| formula | space group | method | volume-normalised absorption cross-section of a small spherical particle in water over 400–700 nm [μm²/μm³] | volume-normalised absorption cross-section of a small spherical particle in water over 700–1350 nm [μm²/μm³] |
|---|---|---|---|---|
| LiCaAlSi2 | I-4m2 | DFT-r2SCAN | 10 | 5.0 |
| MgCuGa2 | R3m | DFT-r2SCAN | 13 | 4.2 |
| YScPdAu | Amm2 | DFT-r2SCAN | 25 | 6.8 |
| LaAu2Ge | P63/mmc | DFT-r2SCAN | 18 | 6.1 |
| Sr2PdZn4Si3 | P-4m2 | DFT-r2SCAN | 11 | 7.9 |
| GeV4Se4S4 | F-43m | DFT-r2SCAN | 8.5 | 6.6 |
| Ta5Co | Cmmm | DFT-r2SCAN | 14 | 4.2 |
| Li2Pd3Ge | P-3m1 | DFT-r2SCAN | 25 | 4.9 |
| LiRhPtGa | F-43m | DFT-r2SCAN | 18 | 6.1 |
| InTeS | Cmcm | r²SCAN+rVV10 | 9.8 | 7.3 |
| La2Al3Ge | P-6m2 | DFT-r2SCAN | 16 | 4.5 |
| CaPdGe2 | Immm | DFT-r2SCAN | 19 | 6.0 |
| Pd8GaBi2 | C2/m | DFT-r2SCAN | 19 | 4.4 |
| YMgAl2 | P4/mmm | DFT-r2SCAN | 13 | 5.6 |
| ZnGa5Al | P4/mmm | DFT-r2SCAN | 3.0 | 1.3 |
| SrScIr4 | F-43m | DFT-r2SCAN | 9.4 | 2.4 |
| SrRhBi3 | Pmn21 | r²SCAN+rVV10 | 15 | 5.7 |
| MgAuAs | F-43m | DFT-r2SCAN | 9.2 | 6.3 |
| YRhGa2 | Cmcm | DFT-r2SCAN | 20 | 6.6 |
| Rh2IrSe6 | C2/m | DFT-r2SCAN | 8.8 | 3.1 |
| SrFe4Al8 | I4/mmm | DFT-r2SCAN | 14 | 5.9 |
| PrPt | Pnma | DFT-r2SCAN | 14 | 7.9 |
| YCu2AlGe | I4mm | DFT-r2SCAN | 18 | 7.4 |
| TiNiRh4Zn2 | P4/mmm | DFT-r2SCAN | 9.6 | 3.4 |
| Pd9AuSb2 | P4/mmm | DFT-r2SCAN | 14 | 3.1 |
| Mg4PdAgAu2 | R-3m | DFT-r2SCAN | 16 | 2.3 |
| Ba2Ag2Au3 | Cmcm | DFT-r2SCAN | 30 | 6.5 |
| YRuZn2 | Pnma | DFT-r2SCAN | 16 | 4.6 |
| Pd5Au6In | Cmmm | DFT-r2SCAN | 21 | 4.8 |
| PtZn8 | I4/mmm | DFT-r2SCAN | 12 | 2.0 |
| Y3Pt4Si4 | Immm | DFT-r2SCAN | 22 | 8.7 |
| Ta4NiSi | P4/mcc | DFT-r2SCAN | 11 | 3.8 |